With PET-OMAD-S (machine-learned potential), we obtain for Zr4GaSiC2 (P-6m2) a shear modulus (Hill average) of 84.81 GPa, a Young's modulus (Hill average) of 209.9 GPa, an elastic constant C11 of 235.5 GPa, an elastic constant C12 of 74.68 GPa, an elastic constant C13 of 87.95 GPa and an elastic constant C33 of 229.0 GPa.